Calculated properties

Calculations on trigonal palladium titanium sulfide PdTiS$_{2}$ [P3m1] with r²SCAN+rVV10 yield an energy of formation of -1.02 eV/atom. With DFT (r2SCAN), we obtain for tetragonal cobalt palladium aluminum sulfide Co$_{2}$Pd$_{5}$AlS$_{2}$ [I4/mmm] an energy of formation of -0.36 eV/atom. With r²SCAN+rVV10, we obtain for rhombohedral Zn$_{2}$HfGeO$_{6}$ [R3] an energy of formation of -2.35 eV/atom. Calculations on GeW2O6 [Pmc21] with DFT (r2SCAN) yield an energy of formation of -1.93 eV/atom.